First-principles data

Zr2CN (space group P4/mmm), P4/mmm order with 67% unlike pairs by GGA-PBEsol (remark: doubtful: it includes the strain energy of another functional's geometry) → energy relative to the P4mm order -13.16 meV/atom